Q: What does hybrid DFT (HSE06) give for the Pd_i defect in arsenic triselenide (C2/m) (remark: a lower state may be missing; may be too deep; less sure for a partly filled d or f shell; a charge may not be stable; this method missed its lab check)?
A: The charge-state transition level (2+/0) referenced to the VBM is 0.19 eV and the charge-state transition level (2+/0) under the CBM is 0.84 eV.

Q: What does dielectric-dependent range-separated hybrid r²SCAN give for isolated Sn adatom on an unsupported 1T-HfS2 monolayer (remark: depends on the cell's size; such values missed their lab check)?
A: The charge-state transition level (0/−) referenced to the VBM is 2.68 eV, the charge-state transition level (0/−) under the CBM is 0.37 eV, the vacuum-referenced (0/-1) charge transition level is -4.81 eV, the charge-state transition level (−/2−) referenced to the VBM is 3.15 eV, the charge-state transition level (−/2−) under the CBM is -0.09 eV and the vacuum-referenced (-1/-2) charge transition level is -4.35 eV.

Task: estimate the HISS result for Sr on Zr's site in monoclinic ZrO2 (P21/c) (net spin 1 μB at charge +1 and 0 μB at charge 0) (remark: the same atoms are lower as another defect; this method missed its lab check).
Answer: charge-state transition level (+/0) referenced to the VBM 1.28 eV and charge-state transition level (+/0) under the CBM 4.86 eV

Task: estimate the DD-r²SCAN result for the (Ti_Si–F_C) defect complex in 4H-silicon carbide (in its lowest form at each charge) (remark: not checked against measurements).
Answer: charge-state transition level (3+/+) referenced to the VBM 1.14 eV, pressure dependence of the (+3/+1) level above E_V, d(E_T − E_V)/dP -2 meV/GPa and pressure coefficient of E_C − ε(+3/+1) 5 meV/GPa

Task: estimate the HSE06 (relaxed in HSE06) result for interstitial O in amorphous In-Ga oxide (In:Ga = 1:1) (at a site where it rests at charge 0 as a peroxide ion, with O bonded to Ga at 1.90 Å, In at 2.18 Å, In at 2.53 Å, and O bonded to In at 2.13 Å, In at 2.43 Å) (remark: a learned potential made the glass; not checked against measurements, and a related check on crystals missed; one site in one model).
Answer: charge-state transition level (0/2−) referenced to the VBM 1.47 eV

Task: estimate the DFT (r2SCAN) result for the (V_Al–Hf_Al) defect complex in alpha-alumina (R-3c) (in its lowest form at each charge) (remark: not checked against measurements).
Answer: charge-state transition level (0/−) referenced to the VBM 0.84 eV, pressure dependence of the (0/-1) level above E_V, d(E_T − E_V)/dP 2 meV/GPa and pressure coefficient of E_C − ε(0/-1) 48 meV/GPa

Q: What does HISS give for the Fe_i defect in zinc-blende gallium arsenide (net spin 4 μB at charge +2 and 3 μB at charge +1, in a metastable form at charge +2) (remark: this method missed its lab check)?
A: The charge-state transition level (2+/+) referenced to the VBM is 0.09 eV and the charge-state transition level (2+/+) under the CBM is 1.63 eV.

Q: What does hybrid DFT (HSE06) give for Ag on In's site in bixbyite In2O3 (Ia-3) (on the In site with 6 O neighbours at a mean 2.19 Å, net spin 1 μB at charge +1 and 0 μB at charge 0, in a metastable form at charge +1)?
A: The charge-state transition level (+/0) referenced to the VBM is 0.73 eV and the charge-state transition level (+/0) under the CBM is 1.87 eV.

Task: estimate the HISS result for the (V_O–Mg_Hf) defect complex in monoclinic hafnium oxide (P21/c) (on the O site with 3 Hf neighbours at a mean 2.08 Å, net spin 0 μB at charge +2 and 1 μB at charge +1) (remark: one charge is never the lowest (negative U); this method missed its lab check).
Answer: charge-state transition level (2+/+) referenced to the VBM 1.70 eV and charge-state transition level (2+/+) under the CBM 4.87 eV

Task: estimate the hybrid DFT (HSE06) result for the (V_Mg–Al_Mg) defect complex in magnesium oxide (Fm-3m) (in its lowest form at each charge) (remark: not checked against measurements).
Answer: charge-state transition level (+/0) referenced to the VBM 0.44 eV, pressure dependence of the (+1/0) level above E_V, d(E_T − E_V)/dP -4 meV/GPa and pressure coefficient of E_C − ε(+1/0) 69 meV/GPa

Task: estimate the DFT (r2SCAN) result for the (Sr_La–Si_La) defect complex in hexagonal lanthanum oxide (in its lowest form at each charge) (remark: its two charges lie on unlike sites or axes; not checked against measurements).
Answer: charge-state transition level (0/2−) referenced to the VBM 4.10 eV, pressure dependence of the (0/-2) level above E_V, d(E_T − E_V)/dP 31 meV/GPa and pressure coefficient of E_C − ε(0/-2) -29 meV/GPa

Q: What does DD-RSH-CAM give for the Cl_i defect in ordered AlSb0.75As0.25 (P-43m) (an ordered alloy) (remark: a lower state may be missing; spin-orbit coupling matters here, and is left out; this method missed its lab check)?
A: The charge-state transition level (+/−) referenced to the VBM is 0.54 eV and the charge-state transition level (+/−) under the CBM is 0.93 eV.

Q: What does hybrid DFT (HSE06) give for the (H_i–Au_Si) defect complex in diamond cubic silicon (Fd-3m) (in its lowest form at each charge) (remark: the spin is unsure)?
A: The charge-state transition level (+/0) referenced to the VBM is 0.24 eV, the pressure dependence of the (+1/0) level above E_V, d(E_T − E_V)/dP is 0 meV/GPa and the pressure coefficient of E_C − ε(+1/0) is -17 meV/GPa.

Task: estimate the DD-RSH-CAM result for the Sb_Al defect in magnesium aluminate spinel (remark: a charge may not be stable; the host's gap may be too wide).
Answer: charge-state transition level (2−/3−) referenced to the VBM 8.16 eV, charge-state transition level (2−/3−) under the CBM 1.07 eV, charge-state transition level (3−/4−) referenced to the VBM 8.28 eV and charge-state transition level (3−/4−) under the CBM 0.96 eV

Q: What does r²SCAN+rVV10 with HSE06 band edges give for the Pt_Ge defect in ordered GeSe0.25S0.75 (P-1) (an ordered alloy, on the 2i site with 2 S + 1 Se neighbours at a mean 2.48 Å) (remark: spin-orbit coupling matters here, and is left out; a charge may not be stable; less sure for a partly filled d or f shell)?
A: The charge-state transition level (0/2−) referenced to the VBM is 0.74 eV, the charge-state transition level (0/2−) under the CBM is 0.87 eV, the charge-state transition level (2−/4−) referenced to the VBM is 1.61 eV and the charge-state transition level (2−/4−) under the CBM is 0.01 eV.

Task: estimate the HISS result for the La_Zr defect in ordered Hf0.5Zr0.5O2 (Pc) (net spin 3 μB at charge +2 and 2 μB at charge +1) (remark: the same atoms are lower as another defect; the spin is unsure; the host itself traps this carrier about as well; this method missed its lab check).
Answer: charge-state transition level (2+/+) referenced to the VBM 0.95 eV and charge-state transition level (2+/+) under the CBM 5.54 eV